Calculated properties

reduced-density amorphous InGaZnO₄ (ρ = 4.75 g cm⁻³), In atom (bonded to 4 O; to 5 O without the defect; 2.17 Å from the defect) at an O vacancy (charge +2; the missing O was bonded to 1 In, 1 Ga and 1 Zn; nearest metals Zn at 1.9 Å, In at 2.2 Å, Ga at 2.5 Å, Ga at 3.2 Å and Ga at 3.3 Å) by r2SCAN (remark: such values missed their lab check, which had only other elements; a learned potential made the glass) → ¹¹⁵In C_Q -209 MHz, asymmetry ηQ of the quadrupole coupling tensor 0.10
amorphous SiO₂ with a surface OH density of 4.1 nm⁻², etch step (*O)3SiCl + HCl(g) → (*O)2SiCl2 + *OH (HCl breaking the Si-O back bond), Si center with bond distances of 1.61, 1.62 and 1.64 Å to O and 2.04 Å to Cl before reaction, 1.64 Å bond cleaved, 1.45 nm² simulation cell by transition-state theory on RPBE//r2SCAN+rVV10 (remark: r2SCAN+rVV10 missed its lab check on barriers; one patch of a glass that a learned potential made; one site of one small amorphous model; the reference surface relaxed to a lower form; the surface is metastable, as it has a lower form) → log10 reaction rate (s⁻¹ per free site, from gas, 1 Torr, 25 °C) -20.9, log10 reaction rate (s⁻¹ per free site, from gas, 1 Torr, 250 °C) -11.0, log10 reaction rate (s⁻¹ per free site, from gas, 1 Torr, 600 °C) -5.7
Ti-doped polar orthorhombic HfO₂ (Pca2₁) with Ti on 18.8% of cation sites, mechanically free, single SQS configuration Hf₂₆Ti₆O₆₄, uniform polarization flip, spacer layers turn polar and polar layers turn into spacers by r2SCAN+rVV10 → mean distance moved by the anions relative to the cations 0.508 Å, effective charge per anion over the polarization reversal path -1.95 e
α-Al2O3 (space group R-3c), interstitial Ru, net spin 2 μB at charge +4 and 1 μB at charge +3 by HISS + one-dimensional multiphonon theory with HSE06 coupling (remark: the same atoms are lower as another defect; it has rearranged away from the named sites; an unsure charge correction; the repulsion is overstated; such values missed their lab check badly, and real capture can be far faster) → direct non-radiative multiphonon capture cross-section for holes at 300 K, defect initially in charge state +3 2.2e-22 cm²
gas-phase reaction Al(SiH3)3 → Al(SiH3)2 + SiH3 by a collision-limit estimate on ωB97M(2)//PBE0-D3(BJ) (remark: not checked against measurements) → upper bound on log10(k∞/s⁻¹) at 200 °C -13.9, upper bound on log10(k∞/s⁻¹) at 300 °C -8.5, upper bound on log10(k∞/s⁻¹) at 400 °C -4.7
reaction [In(H₂O)₆]³⁺ + C₇H₅O₂⁻ ⇌ [In(C₇H₅O₂)(H₂O)₅]²⁺ + H₂O in aqueous solution, ligand, in any protonation state: benzoate by ωB97M-V/SMD//B3LYP-D4 with 12 explicit outer waters (remark: this method missed its lab check; the method's mean absolute error on like measurements is 1.8 log units) → log₁₀ K_bind (25 °C) 5.3, standard reaction Gibbs energy at 25 °C -30.3 kJ mol⁻¹
GaP, substitutional antimony on the gallium site, charge state +2, free-carrier scattering neglected by PBEsol (partly with r2SCAN force constants) + T-matrix and Boltzmann transport (remark: the same calculation in r2SCAN missed its lab check on dopants that give free carriers; the defect's scattering is probably a little low) → lattice thermal conductivity at 300 K for a defect concentration of 1 × 10¹⁷ cm⁻³ 96.8 W m⁻¹ K⁻¹, kL (300 K, defect conc. 1e18 cm⁻³) 95.7 W m⁻¹ K⁻¹, phononic thermal conductivity at 300 K with 1 × 10¹⁹ defects per cubic centimetre 86.3 W m⁻¹ K⁻¹, κL at 300 K with 1 × 10²⁰ defects/cm³ 53.6 W m⁻¹ K⁻¹, phonon heat conductivity for 1 × 10²¹ defects per cubic centimeter at 300 K 22.6 W m⁻¹ K⁻¹
oxidation of the Ge–H bond in the Ge cluster model GeH(GeH₃)₂-H by H₂O₂ in aqueous solution, 1 further explicit water, etchant at 1 mol/L, one-step oxidation by PBE0-D3(BJ)/SMD//B3LYP-D4 (remark: this method missed its lab check) → ΔG of the reactant complex vs. separated reactants (25 °C) 26.5 kJ mol⁻¹, Gibbs free energy of the transition state (Ge–O and H–O formation, Ge–H and O–O cleavage) relative to the separated reactants at 25 °C 125.6 kJ mol⁻¹, G(product complex) − G(separated reactants) at 25 °C -333.4 kJ mol⁻¹
monoclinic HfO₂, carbon–silicon defect pair (C_O–Si_Hf), charge +1, spin 1/2, on the O site with 4 Hf at a mean 2.20 Å, about C1 symmetry, nucleus: O with 3 Hf at 2.06 to 2.14 Å, 2.7 Å from the atom with the most spin by r2SCAN on HSE06 geometries (remark: this charge is never the stable one; in a test radical the isotropic part was over 25% off the all-electron value) → Fermi contact hyperfine coupling a_iso of ¹⁷O -17.4 MHz, anisotropic ¹⁷O hyperfine coupling constant b (A∥ = a + 2b) -4.07 MHz
the reaction CF3C(O)2CHC(CF3)O* → CF2C(O)CHC(CF3)(O)O* + F* on Cu(111) by optB88-vdW//rev-vdW-DF2 (remark: the same calculation in rev-vdW-DF2 missed its lab check) → activation energy (Ea) relative to the adsorbed reactant state 0.99 eV
SiCl₃ adsorbate on Co(0001) by rev-vdW-DF2 → shortest interfacial Cl–Co bond, adsorbate Cl to surface Co 2.50 Å, shortest interfacial Si–Co bond, adsorbate Si to surface Co 2.17 Å, longest Cl–Si bond in the adsorbed species 2.19 Å
CF₄ adsorption on OH- and H-covered Si(100)-2×1, one OH and one H per dimer, all OH on the same side of the row, 0.85 intact molecules per nm² by r2SCAN+rVV10 (remark: not checked against measurements) → adsorption energy E_ads (negative = exothermic) -0.23 eV
orthorhombic RhYSi (space group Pnma), r2SCAN-relaxed structure, b < a < c by PBEsol → Sharvin conductance per unit area through the (001) plane 0.279 ×10¹⁵ S/m², Sharvin conductance per unit area through the (100) plane 0.306 ×10¹⁵ S/m², Sharvin conductance per unit area through the (010) plane 0.418 ×10¹⁵ S/m², Sharvin conductance per unit area through the (110) plane 0.397 ×10¹⁵ S/m², Sharvin conductance per unit area through the (101) plane 0.306 ×10¹⁵ S/m², Sharvin conductance per unit area through the (011) plane 0.409 ×10¹⁵ S/m²
Ir(111) (clean surface), C atom (in C2H6N; bonded to 3 H and N; one of 2 alike) of reacted ZrCp(NMe2)3 (split into C9H17N2Zr (on Ir) and C2H6N (on Ir)), adsorbed at a surface density of 0.98 × 10¹⁴ per cm² by PBEsol ΔSCF on r2SCAN+rVV10 geometries (remark: not checked against measurements; other products may be lower) → C 1s CLS vs. C bonded to 3 H and N in gaseous tris(dimethylamido)cyclopentadienylzirconium(IV), aligned to the vacuum level by adding the adsorbate-free slab's work function 0.04 eV
Ru(0001) (clean surface), surface Ru atom (bonded to 9 Ru, and to F of the adsorbate; level with the adsorbate-free surface's top heavy atom; one of 9 alike) beside reacted SF6 (split into F3S (on Ru) and 3 × F (on Ru)), adsorbed at a surface density of 0.99 × 10¹⁴ per cm² by RPBE ΔSCF on r2SCAN+rVV10 geometries (remark: its lab check passed, but had no case like this; other products may be lower) → Ru 3d5/2 core-level binding energy relative to EF (calibrated against one experimental peak) 279.75 eV, Ru 3d5/2 chemical shift referenced to the substrate's own Ru 3d5/2 line -0.25 eV
interstitial H in amorphous In-Zn oxide (In:Zn = 5:1), 174-atom sample no. 4 by HSE06 (relaxed in HSE06) + transition-state theory with r2SCAN prefactors (remark: a learned potential made the glass; the activation energy is too high, to judge by measurements) → activation energy for defect diffusion (charge +1, 100–400 °C) 1.33 eV, log₁₀(D₀ / cm² s⁻¹) for charge state +1, 100–400 °C -1.7
Pt(111) (clean surface), O atom (bonded to 3 Pt of the surface) of the adsorbed product of the step MoO2Cl2 → MoOCl2* + O*, adsorbed at a surface density of 0.94 × 10¹⁴ per cm² by r2SCAN+rVV10 (remark: the program warned about the relaxation's electronic state; the product may have lower forms) → bond length between adsorbate O and surface Pt 2.03 Å, vertical offset Δz from the highest non-H atom of the pre-adsorption surface 1.1 Å
F-adsorbed AlN(10-10) (θ = 8.6 F/nm², initially adsorbate-free surface), reaction HF(g) → F(surface) + 1/2 H2(g), 0.93 nm² supercell by rev-vdW-DF2//r2SCAN+rVV10 (remark: not checked against measurements; a rebuilt layer, which a real surface needn't reach) → average ΔE of reaction over the coverage range from zero to the present coverage -1.41 eV
bixbyite In₂O₃, nitrogen–tin defect pair (N_O–Sn_In), charge 0, on the In site with 6 O at 2.18 Å, atom: N with 1 Sn at 2.07 Å and 3 In at 2.12 to 2.19 Å, part of the defect by r2SCAN → N Bader charge q (ground state) -1.51 e
amorphous SiO2 on β-Ga2O3(010), O atom (bonded to 1 Si at 1.67 Å and 2 Ga at 1.88 to 1.99 Å; 0.4 Å into the amorphous SiO2 from the interface) in a stack by PBEsol ΔSCF on HSE06 geometries (remark: atoms' shifts narrowly missed their lab check; one small model of the interface; includes this model's interface dipole) → O 1s binding energy shift with respect to the average peak position within the β-Ga₂O₃ 0.87 eV, initial-state part of the O 1s shift (relative to the mean line inside the β-Ga2O3) 0.31 eV, final-state (screening) part of the O 1s shift (relative to the mean line inside the β-Ga2O3) 0.56 eV
gas-phase dissociative ionization e⁻ + SnHMe3 → SnHMe2 + CH3⁺ + 2 e⁻ by ωB97M-V//ωB97X-D3(BJ) (remark: not checked against measurements) → 0 K thermochemical threshold energy 12.70 eV
interstitial O atom in the vicinity of the a-SiO₂/a-InGaZnO₄ interface, defect 6.2 Å deep in amorphous InGaZnO₄ from interface 2, attached to 1 In, 1 O and 1 Zn when its charge is +2, to 2 Ga, 1 In and 1 Zn when it is -2 by HISS (remark: one site in one model; the defect moves or rebonds away from this site; not converged with the cell's size; an unsure charge correction; the same calculation in HSE06 missed its lab check) → spacing of the (q/q−1) and (q+1/q) charge transition levels, U_eff = ε(q/q−1) − ε(q+1/q), at q = +1 -0.45 eV
atomic H adsorbed on Rh(111) precovered with 4.0 CH per nm², 1.01 nm² cell by r2SCAN+rVV10//rev-vdW-DF2 (remark: the same calculation in rev-vdW-DF2 missed its lab check on clean surfaces; the slab's lower magnetic state isn't used) → formation energy relative to H₂(g) -0.59 eV, coverage-induced change in adsorption energy from the clean surface (positive if weaker) 0.05 eV
gas-phase dissociative ionization e⁻ + RuMe(CO) → RuMe⁺ + CO + 2 e⁻ by CCSD(T)//ωB97X-D3(BJ) (remark: not checked against measurements; a large triples correction; a ground state's spin is unsure) → 0 K thermochemical threshold energy 9.49 eV